First-principles data

compound & symmetry & functional & result \\
\hline
AcBi$_2$ & C2/m & r2SCAN meta-GGA & logarithmic mean energy of the phonons that couple in r2SCAN 6.3 meV; London penetration depth without defects in r2SCAN 52 nm; coherence length without defects in r2SCAN 1105 nm; spread of the superconducting gap over the Fermi surface in r2SCAN 158 %; product of λ and the phonons' mean square energy 29 meV² \\
LaMg$_{12}$ & I4/mmm & r2SCAN meta-GGA & logarithmic mean energy of the phonons that couple in r2SCAN 17.1 meV; product of λ and the phonons' mean square energy 87 meV² \\
Sr$_4$Pt$_5$Cd & C2/m & r2SCAN meta-GGA & logarithmic mean energy of the phonons that couple in r2SCAN 8.0 meV; London penetration depth without defects in r2SCAN 72 nm; coherence length without defects in r2SCAN 658 nm; spread of the superconducting gap over the Fermi surface in r2SCAN 107 %; product of λ and the phonons' mean square energy in r2SCAN 45 meV² \\
NbV$_2$Si & P4$_2$/mmc & r2SCAN meta-GGA & logarithmic mean energy of the phonons that couple in r2SCAN 20.6 meV; London penetration depth without defects in r2SCAN 85 nm; coherence length without defects in r2SCAN 8 nm; spread of the superconducting gap over the Fermi surface in r2SCAN 34 %; product of λ and the phonons' mean square energy in r2SCAN 585 meV² \\